Calculated properties

PBEsol gives GeO6TeZn (P312) an energy of formation of -1.3 eV/atom.